compound	case	theory	remark	excess energy of Si on a substitutional site over the most favorable Si configuration there [eV]
Si migration along the Ti-terminated Ir(111)/TiN(111) coincidence interface	commensurate 16:13 interface supercell, rotated 13.9°, TiN strained 0.8%/0.8%	RPBE	the same calculation in r2SCAN missed its lab check; an idealized interface	0.00